hybrid DFT (HSE06) run on NpS in Fm-3m (remark: doubtful: the cells may be in different spin or electronic states, so their differences needn't come from the stated change) finished: volume = 21.3 Å³ per atom
DFT (PBEsol) run on Mo3Cr2C2N3 in I4mm finished: formation energy = -0.21 eV per atom
rev-vdW-DF2 run on Ta2WTe3S3 in Cm finished: density of states within about 0.2 eV of the Fermi level = 0.300 states/eV per atom
DFT (LDA) run on Nb2MoWSe8 in Pm, biaxial ε_∥ = +2%, (001) plane finished: theoretical band gap = 0.00 eV
DFT (r2SCAN) run on Ca2Fe2Pb2C in C2/m, biaxial ε_∥ = -4.5%, (001) plane finished: longest distance from C to its first shell of neighbours = 1.745 Å, strain normal to the (001) plane = 4.843 %
DFT (r2SCAN) run on Ag4SnSiS2Te4 in Cm finished: volume = 28.4 Å³ per atom
PET-OMat-S (machine-learned potential) run on Ta5W4Ru in P4/mmm (remark: without LO-TO splitting) finished: highest zone-center phonon = 205 cm⁻¹
DFT (r2SCAN) run on Y5AgSe8 in I-4, sheared by +1.12% between the [001] and [100] axes finished: mean distance to the nearest neighbour = 2.844 Å, shortest distance from Y to its first shell of neighbours = 2.841 Å, longest distance from Y to its first shell of neighbours = 3.288 Å
DFT (r2SCAN) run on Nb2MoCo in P4/mmm finished: volume = 15.7 Å³ per atom
hybrid DFT (HSE06) run on HfTi3O8 in Immm, -0.8% axial strain in the [100] direction (remark: doubtful) finished: electron effective mass = 1.00 electron masses
DFT (r2SCAN) run on YIn2Ga2Sb5 in Immm finished: theoretical band gap = 0.00 eV
MACE-MPA-0 (machine-learned potential) run on CrCo7 in P4/mmm, biaxial ε_∥ = +1.5%, (001) plane finished: volume = 11.0 Å³ per atom
MACE-MPA-0 (machine-learned potential) run on YHfPt6 in P4/mmm finished: elastic constant C44 = 106.6 GPa, Poisson's ratio (Hill average) = 0.316, longitudinal speed of sound in a polycrystal = 4.402 km/s, transverse speed of sound in a polycrystal = 2.284 km/s, elastic Debye temperature = 295.8 K
GAM run on CrMnPd6 in P4/mmm, same cell size and shape as CrMnNi6 finished: density of states within about 0.2 eV of the Fermi level = 0.913 states/eV per atom, spin polarisation near the Fermi level = 47.95 %, largest spin moment on one atom = 3.532 μB
PET-OMat-S (machine-learned potential) run on Ag6Cu2Zn in Fmmm finished: lowest optical phonon at the zone centre (negative if imaginary) = 65.97 cm⁻¹
DFT (PBEsol) run on Ag2UF6 in P-62m finished: shear modulus (Hill average) = 10.26 GPa, Young's modulus (Hill average) = 29.43 GPa, largest spin moment on one atom = 1.662 μB, Poisson's ratio (Hill average) = 0.435, longitudinal speed of sound in a polycrystal = 3.400 km/s, transverse speed of sound in a polycrystal = 1.157 km/s
MGGAC run on PbGeGa2F10 in C2 finished: theoretical band gap = 4.56 eV
DFT (PBEsol) run on Fe2Pd3Ni3 in Pm, (001) biaxial strain, ε_∥ = +1.5%, ε_⊥ = 0 finished: density of states within about 0.2 eV of the Fermi level = 1.082 states/eV per atom, spin polarisation near the Fermi level = -66.59 %, largest spin moment on one atom = 2.799 μB, mean in-plane stress, positive in tension = 6.518 GPa
DFT (PBEsol) run on Ge2SSe3, sheet (remark: doubtful) finished: electron affinity = 5.85 eV
HSE12s run on Al2TaC2 in C2/c finished: theoretical band gap = 0.00 eV
GFN1-xTB (tight binding) run on GeSi5 in P-3m1, -2% uniaxial strain along [0001] (remark: without LO-TO splitting) finished: highest zone-center phonon = 450 cm⁻¹
LAK run on Co2NiGa3 in P4/mmm, biaxial ε_∥ = -1.5%, (001) plane finished: theoretical band gap = 0.00 eV
hybrid DFT (HSE06) run on Au7Cu in Fmmm finished: volume = 17.0 Å³ per atom
DFT (PBEsol) run on Ca2MgAg4Zn3 in P-4m2 (remark: without LO-TO splitting) finished: highest zone-center phonon = 231 cm⁻¹